Calculated properties

Q: What does r²SCAN-L give for the neutral Cu interstitial (Cu(i)) in IrO6PoRb (space group #149) (supercell size: 27 atoms, reference: pure elements) (remark: doubtful: it includes the strain energy of another functional's geometry)?
A: The formation energy is 1.25 eV.

Q: What does MACE-MPA-0 (machine-learned potential) give for a neutral Sc-on-Al antisite defect (ScAl) (site 1 of 2) in ordered Sc0.375In0.375Al0.25N (space group #156) (supercell size: 32 atoms, reference: pure elements)?
A: The formation energy is -0.48 eV.

Task: estimate the MS0 result for a neutral vacant vanadium site (Va(V)) in Ag2S6SbV3 (space group #189) (supercell size: 36 atoms, reference: pure elements) (remark: doubtful: it includes the strain energy of another functional's geometry).
Answer: formation energy 4.68 eV

Q: What does GGA-PBEsol give for a neutral As-on-Ga antisite defect (AsGa) (site 2 of 3) in AsGa3P2 (space group #9) (supercell size: 36 atoms, reference: pure elements)?
A: The formation energy is 2.35 eV.

Q: What does r²SCAN give for a neutral vacant Si site (VSi) (next to 3 Nb, 5 Si, 1 Ta and 1 W) in NbSi6TaW (space group #42) (supercell size: 27 atoms, reference: pure elements)?
A: The formation energy is 3.04 eV.

Task: estimate the r²SCAN+SOC result for the neutral H interstitial (H(i)) in GaTi (space group #2) (32-atom host supercell, Ti-rich regime) (remark: doubtful: it includes the strain energy of another functional's geometry).
Answer: formation energy -0.49 eV

Q: What does r²SCAN give for a neutral vacant S site (VS) (site 5 of 6) in Cd2S6TeZn5 (space group #160) (supercell size: 42 atoms, reference: pure elements)?
A: The formation energy is 3.69 eV.

Task: estimate the r²SCAN result for a neutral vacant Pd site (VPd) (site 2 of 3) in CuGa6Pd5 (space group #12) (supercell size: 36 atoms, reference: pure elements).
Answer: formation energy 0.89 eV